formula; space group; method; result; expt.
IrSe2; C2/m; r2SCAN; "calculated density 9.93 g/cm³; decomposition energy ΔE_d (compound minus competing phases) 25 meV/atom; crystal binding energy relative to isolated atoms 4.45 eV atom⁻¹; DOS at E_F 0.22 per eV per atom"; -
Ti3Nb2Ga3; P63/mcm; r2SCAN; "calculated density 6.61 g/cm³; crystal binding energy relative to isolated atoms 4.85 eV atom⁻¹; DOS at E_F 0.32 per eV per atom"; -
Sr2TmTaO6; P21/c; r2SCAN; "calculated density 7.47 g/cm³; decomposition energy ΔE_d (compound minus competing phases) -57 meV/atom"; -
BaHfN2; P4/nmm; r²SCAN+rVV10; "calculated density 8.05 g/cm³; decomposition energy ΔE_d (compound minus competing phases) -111 meV/atom; crystal binding energy relative to isolated atoms 6.27 eV atom⁻¹"; -
DyNiSi; Pnma; r2SCAN; "calculated density 8.22 g/cm³; decomposition energy ΔE_d (compound minus competing phases) -22 meV/atom; DOS at E_F 0.57 per eV per atom"; -
RaBa3O4; I-43m; r2SCAN; "calculated density 6.67 g/cm³; decomposition energy ΔE_d (compound minus competing phases) 3 meV/atom; crystal binding energy relative to isolated atoms 5.07 eV atom⁻¹"; -
LaAuSb; P63/mmc; r²SCAN+rVV10; "calculated density 9.51 g/cm³; decomposition energy ΔE_d (compound minus competing phases) -3 meV/atom; crystal binding energy relative to isolated atoms 4.72 eV atom⁻¹; DOS at E_F 0.04 per eV per atom"; -
MnHfN2; P2/c; r2SCAN; "calculated density 9.46 g/cm³; crystal binding energy relative to isolated atoms 6.08 eV atom⁻¹"; -
ordered ZnTe0.75Se0.25; P-43m; r²SCAN+D4; "calculated density 5.61 g/cm³; decomposition energy ΔE_d (compound minus competing phases) 18 meV/atom"; -
Tb2Ni2Ir2As3; I-4m2; r2SCAN; "calculated density 11.16 g/cm³; decomposition energy ΔE_d (compound minus competing phases) 28 meV/atom; DOS at E_F 0.39 per eV per atom"; -
Th2N2Te; I4/mmm; r²SCAN+rVV10; "calculated density 9.42 g/cm³; decomposition energy ΔE_d (compound minus competing phases) -360 meV/atom; crystal binding energy relative to isolated atoms 7.11 eV atom⁻¹"; density = 9.44 g/cm³ (U2N2Sb type, X-ray density, X-ray diffraction)
CuGaCl4; P-42c; r2SCAN; "calculated density 3.06 g/cm³; decomposition energy ΔE_d (compound minus competing phases) -32 meV/atom; crystal binding energy relative to isolated atoms 3.08 eV atom⁻¹"; -